We ran r2SCAN+rVV10 on a polar o-phase (Pca21) HfO2 (011) film with 8 layers of metal ions and vacuum on both sides (polar axis c, in-plane lattice relaxed, with areas as cut, bare, faces named by its polarization as cut) (remark: not checked against measurements; the film left that phase as it relaxed, and what it became depends on the search) and found that its d_7,8 (cation layers numbered from the P+ surface) is 1.090 Å.
When a free-standing (101) film of 8 cation layers cut from polar orthorhombic (Pca21) Hf0.5Zr0.5O2 (polar axis c, Hf and Zr in alternate planes, with 3 H2O taken up on each face and 1 × (H⁺ taken off on the positive face and H⁺ added on the negative face) per 37 Å² cell) is calculated with r2SCAN+rVV10 (remark: not checked against measurements), the d_7,8 (cation layers numbered from the P+ surface) is 1.747 Å.
We ran r2SCAN+rVV10 on a free-standing (011) film of 8 cation layers cut from polar orthorhombic (Pca21) ZrO2 (polar axis c, with 2 × (O replaced by 2 F) on each face per 38 Å² cell) (remark: not checked against measurements; it may have no barrier to the lower form; only metastable) and found that its d_7,8 (cation layers numbered from the P+ surface) is 1.771 Å.
We ran r2SCAN+rVV10 on a wurtzite GaN (0001) slab model (space group P63mc, 10 cation layers, no substrate) (2×2 cell, with 3 × (F⁻ added on the positive face and H⁺ added on the negative face) per 35 Å² cell) (remark: not checked against measurements) and found that its d_7,8 (cation layers numbered from the P+ surface) is 2.592 Å, its d_8,9 (cation layers numbered from the P+ surface) is 2.592 Å and its d_9,10 (cation layers numbered from the P+ surface) is 2.597 Å.